Calculations on the complex formed by interstitial nitrogen and a substitutional tin impurity at the hafnium site in monoclinic hafnium(IV) oxide (P2_1/c) (charge +2, spin 1/2, about C1 symmetry, nucleus: Hf with 7 O at 2.06 to 2.27 Å and 1 N at 2.38 Å, 2.38 Å from the atom with the most spin) with PBEsol on HSE06 geometries (remark: the isotropic part lacks core polarization) yield an isotropic component of the ¹⁷⁷Hf hyperfine tensor of -6.95 MHz and a dipolar ¹⁷⁷Hf hyperfine coupling constant T (A∥ = a_iso + 2T) of -0.51 MHz.